HZO [No. 7], W_{Hf}, polar orthorhombic phase, Hf and Zr in alternate (001) planes, charge -2, spin 1, about C1 symmetry, nucleus: O with 2 Zr at 1.99 to 2.10 Å and 1 W at 2.07 Å, 2.07 Å from the atom with the most spin; DD-PBE0 on HSE06 geometries (remark: this charge is never the stable one; the sign means little, as η is near 1); e²qQ/h for ¹⁷O -1.92 MHz
near-interface V_O in a Hf₀.₅Zr₀.₅O₂/SiO₂/Si(001) heterostructure, 3.6 Å into the amorphous Hf0.5Zr0.5O2 from interface 2, the first interface of SiO2 with Hf0.5Zr0.5O2, at a site bonded to 1 Hf + 3 Zr; HISS (remark: one site in one model; one charge is only metastable; the glass itself may hold the carrier; the defect moves or rebonds away from this site; a nearby site is lower; a lower state of another sort isn't counted; not converged with the cell's size; a lower structure may be missing; the same calculation in HSE06 missed its lab check); thermodynamic charge-state transition energy (+2/+1) from the top of the silicon valence band 1.81 eV
Al₂SiO₅ with an amorphous structure, reaction Al-O + NH3 → Al-NH2 + H-O of one molecule with one Al-O bond, single site chosen for a low-energy TS and product: bond length 1.72 Å, Al under attack bound to 4 O, departing O bound to 2 Al with a bond angle of 169°; r²SCAN on r²SCAN+rVV10 geometries (remark: not checked against measurements; a learned potential made the glass; other bonds change too; the search is unsure in glasses with a metal); E(pre-reaction complex) − E(empty glass) − E(free molecule) -1.53 eV
β-ZrF₄(100) plus one ZrF₄ formula unit, reaction Zr* + 4 F* + 2 NH3(g) → ZrF2(NH2)2(g) + 2 HF(g) at the added Zr atom (originally bonded to 6 F), surface unit cell of 1.54 nm²; HSE06-D3(BJ)//r²SCAN+rVV10 (remark: r2SCAN+rVV10 missed its lab check on which materials etch); ΔE_rxn per atom removed (overall reaction) 4.02 eV
orthorhombic Hf₀.₅Zr₀.₅O₂(100) slab supported on non-crystalline SiO₂, O vacancy (charge +2; 5.9 Å into the orthorhombic Hf0.5Zr0.5O2 from the interface; nearest its centre are O at 2.2 Å, Zr at 2.3 Å and Hf at 2.3 Å) in a stack; PBEsol on HSE06 geometries (remark: atoms' shifts narrowly missed their lab check; one small model of the interface; the alloy is an ordered stand-in); initial-state O 1s binding energy shift due to the defect, for a single atom 2.2 Å from the defect centre 0.59 eV; initial-state Zr 3d binding energy shift due to the defect, for a single atom 2.3 Å from the defect centre 0.37 eV; initial-state Hf 4f binding energy shift due to the defect, for a single atom 2.3 Å from the defect centre 0.27 eV; initial-state Zr 3d binding energy shift due to the defect, for a single atom 2.4 Å from the defect centre 0.16 eV; initial-state O 1s binding energy shift due to the defect, for a single atom 2.4 Å from the defect centre 0.56 eV; initial-state O 1s binding energy shift due to the defect, for a single atom 2.5 Å from the defect centre 0.39 eV
TiC [Fm-3m], Y on Ti's site, rich limits set by the pure elements or spontaneous vacancies, ignoring other compounds; optB86b-vdW on r²SCAN geometries (remark: not checked against measurements); solution energy of Y under Ti-rich conditions, relative to bulk Y 2.20 eV; solution energy of Y under C-rich conditions, relative to bulk Y 1.33 eV
oxygen vacancy with 2 incorporated hydrogen atoms near the interface of amorphous La₂O₃ on amorphous SiO₂, 6.0 Å from interface 1 on the amorphous SiO₂ side; HSE06 (remark: one site in one model; not checked against measurements); dissociation energy into 2 separate interstitial H atoms 3.5 Å into amorphous SiO₂ (positive if bound), Fermi level at midgap in amorphous La₂O₃ 0.33 eV; binding energy relative to 2 separated H interstitials 3.5 Å deep in amorphous SiO₂ (positive for binding), with the Fermi level at the a-La₂O₃ CBM 0.19 eV
CH₃OH* → CH₃O* + H* on Mo(110) precovered with 1.7 C₆H₆/nm², 1.75 nm² surface supercell; RPBE//rev-vdW-DF2 (remark: the clean surface's cell may differ in width); transition-state energy relative to that on the clean surface, both referenced to the gas phase 0.30 eV
amorphous SiO₂ with 4.1 OH/nm², band of the bend of CH bonded to two C and Hf (mixed with the C-C stretch of CH bonded to two C and Hf; the highest in wavenumber of 6 such; 2 modes per cell) at the reacting site after the step O-H* + (O)2Hf(C5H5)(NMe2)* → (O)3Hf(C5H5)* + HNMe2 (earlier: HfCp(NMe2)3 binds at O-H and loses NMe2 as HNMe2, then the grafted group loses NMe2 as HNMe2 to another O-H), 1.5 nm² supercell; rev-vdW-DF2 (remark: such values missed their lab check in r2SCAN+rVV10; one small patch, and a learned potential made the glass; the product may have lower forms); intensity-weighted mean harmonic frequency 1426 cm⁻¹
H₂ on CoSi₂(111) with Si termination and an Cl precoverage of 9.9 per nm², 1.12 nm² surface supercell; rev-vdW-DF2 (remark: this method missed its lab check on clean surfaces; the surface itself rearranges; the layer rearranges into a lower form than its reference; may include a further rebuilding of the surface); energy of adsorption (negative = exothermic) -0.05 eV; weakening of adsorption relative to the clean surface (positive if weaker) 0.00 eV
bare monoclinic ZrO2(-111), O atom (bonded to C, and to Zr of the surface; O-C 1.19 Å, O-surface Zr 2.37 Å) of intact adsorbed CoCp(CO)2, coverage 0.75 per nm²; r²SCAN on r²SCAN+rVV10 geometries (remark: less sure, as electrons probably drifted into a level that the hole pulls down); net Bader charge of the core-ionized oxygen atom, core-hole charge included -0.77 e; increase in the adsorbate's Bader electron population with the core hole (an overestimate of the charge transfer) 0.22
hydroxylated α-Al2O3(0001), with 15.3 bridging OH per nm², reaction O-H* + TiF4 → O-TiF3* + HF (first ligand exchange), 1.37 nm² cell; r²SCAN+rVV10 (remark: not checked against measurements); reactant adsorption energy (negative if bound) -1.26 eV; energy of reaction ΔE_r (reactants and products both separated) -0.92 eV; reaction energy from isolated reactants to adsorbed products (before desorption) -1.76 eV; desorption energy E_des of the gaseous product 0.84 eV